DFT results

PBEsol+D3 predicts that Ga2PAs (100) (C2/m, no. 12) (t_film = 19.7 Å) has an E_vac − E_CBM of 4.52 eV.

RPBE gives CuPt-type Ga2AsSb (11-20) (t_film = 8.5 Å) an E_vac − E_CBM of 3.83 eV.

PBE+D3(BJ) gives a 2D sheet of MnBi2Se2Te2 (R3m, no. 160) (2 ML) (remark: doubtful) an E_vac − E_CBM of 4.97 eV.

r2SCAN+D3(BJ) gives a 2D sheet of MoTeSe (C2/m, no. 12) (1-layer) an E_vac − E_CBM of 3.82 eV.

PBEsol gives TeSe5 (100) (C2, no. 5) (t_film = 10.5 Å) an E_vac − E_CBM of 4.97 eV.

rSCAN predicts that zinc-blende AlP (110) (t_film = 5.8 Å) has an E_vac − E_CBM of 5.26 eV.

PBE+D3(BJ) predicts that a 2D sheet of WMoSSe3 (Pmn21, no. 31) (4 ML) (remark: doubtful) has an E_vac − E_CBM of 3.67 eV.

PBEsol predicts that GaAlPSb (11-20) (R3m, no. 160) (t_film = 4.1 Å) has an E_vac − E_CBM of 3.79 eV.